Sc3TiRu4 (#123) by r2SCAN => elastic stiffness C11 311 GPa, elastic stiffness C12 98.4 GPa, elastic stiffness C13 100 GPa, elastic stiffness C33 295 GPa, elastic stiffness C44 54.8 GPa, elastic stiffness C66 57.8 GPa
ordered Hf0.5Ti0.5O2 (#2) by r2SCAN => elastic stiffness C45 -17.6 GPa, elastic stiffness C46 28.4 GPa, elastic stiffness C56 6.9 GPa
Sr2YAg5S6 (C2/m) by r2SCAN => elastic stiffness C46 4.0 GPa
Ti2AgC (P63/mmc) by r2SCAN => elastic stiffness C11 279 GPa, elastic stiffness C12 86.2 GPa, elastic stiffness C13 59.1 GPa, elastic stiffness C33 232 GPa, elastic stiffness C44 34.7 GPa
Al2Si2O7 (#15) by r2SCAN => elastic stiffness C46 -1.4 GPa
K2GeSe4 (#14) by r2SCAN+rVV10 => elastic stiffness C44 13.7 GPa, elastic stiffness C55 8.0 GPa, elastic stiffness C66 7.7 GPa, elastic stiffness C15 -1.9 GPa, elastic stiffness C25 4.4 GPa, elastic stiffness C35 -2.8 GPa
Ba2GaHP4O14 (P-1) by r2SCAN => elastic stiffness C24 -3.8 GPa, elastic stiffness C25 -13.2 GPa, elastic stiffness C26 19.3 GPa, elastic stiffness C34 10.4 GPa, elastic stiffness C35 -3.8 GPa, elastic stiffness C36 -0.5 GPa
MgNiSiO4 olivine by r2SCAN+U => elastic stiffness C11 222 GPa, elastic stiffness C12 93.3 GPa, elastic stiffness C13 90.1 GPa, elastic stiffness C22 251 GPa, elastic stiffness C23 87.7 GPa, elastic stiffness C33 343 GPa
Ti2NiAl (#139) by r2SCAN => elastic stiffness C11 206 GPa, elastic stiffness C12 105 GPa, elastic stiffness C13 108 GPa, elastic stiffness C33 172 GPa, elastic stiffness C44 108 GPa, elastic stiffness C66 61.1 GPa
CaPdPtGa5 (#44) by r2SCAN => elastic stiffness C44 39.0 GPa, elastic stiffness C55 32.6 GPa, elastic stiffness C66 37.0 GPa
YMg5Pd6 (P2/m) by r2SCAN => elastic stiffness C11 148 GPa, elastic stiffness C12 91.6 GPa, elastic stiffness C13 57.8 GPa, elastic stiffness C22 126 GPa, elastic stiffness C23 86.2 GPa, elastic stiffness C33 150 GPa
HfTaSe (P4/nmm) by r2SCAN+rVV10 => elastic stiffness C11 235 GPa, elastic stiffness C12 106 GPa, elastic stiffness C13 36.5 GPa, elastic stiffness C33 62.2 GPa, elastic stiffness C44 34.4 GPa, elastic stiffness C66 126 GPa